Simulation summary

At the r²SCAN+D4 level, neutral v_O (next to 2 Na and 2 Zn) in KNaZn3O4 (Cm, No. 8) (27-atom cell, from the pure elements) shows an energy of formation of 4.53 eV.

According to r2SCAN, a neutral As vacancy (next to 4 In) in In5Ga3As8 (P3m1) (32-atom cell, from the pure elements) has an energy of formation of 2.51 eV.

According to mBEEF, neutral v_Mg (site 1 of 3) in Mg3Zn4S7 (Cm, No. 8) (42-atom cell, from the pure elements) (remark: doubtful: it includes the strain energy of another functional's geometry) has an energy of formation of 6.32 eV.

According to r²SCAN+rVV10, a neutral Mn-on-Te antisite in MnNiSTe (R3m) (28-atom cell, from the pure elements) (remark: doubtful) has an energy of formation of 1.48 eV.

At the PBEsol level, neutral v_Cd (site 5 of 8) in ordered CdS0.125Se0.125Te0.75 (R3m, No. 160) (48-atom cell, from the pure elements) shows an energy of formation of 2.47 eV.

According to r²SCAN+rVV10, a neutral Co vacancy (next to 4 Co, 4 Ru and 4 W) in TiWRu3Co3 (P4mm) (32-atom cell, from the pure elements) has an energy of formation of 2.20 eV.

At the LDA level, neutral In_i in ordered In0.125Ga0.75Al0.125N (F-43m, No. 216) (32-atom cell, from the pure elements) (remark: doubtful: it includes the strain energy of another functional's geometry) shows an energy of formation of 9.19 eV.

At the PBEsol level, a neutral N vacancy (site 1 of 2) in In3NP2 (Cm) (36-atom cell, from the pure elements) shows an energy of formation of 0.90 eV.

At the r2SCAN level, neutral v_Al (site 2 of 2) in ordered Nb3In0.25Al0.75 (Pmmm, No. 47) (32-atom cell, from the pure elements) shows an energy of formation of 4.13 eV.

At the PET-OMat-S (machine-learned potential) level, neutral v_La in RbLaS2 (R-3m, No. 166) (28-atom cell, from the pure elements) shows an energy of formation of 9.85 eV.

According to r²SCAN+SOC, neutral In_i in ordered Ag3In0.5Al0.5 (R-3, No. 148) (32-atom cell, from the pure elements) has an energy of formation of 0.08 eV.

According to HSE06, neutral v_O in BaOsTeO6 (P312, No. 149) (27-atom cell, from the pure elements) (remark: doubtful: it includes the strain energy of another functional's geometry) has an energy of formation of 3.70 eV.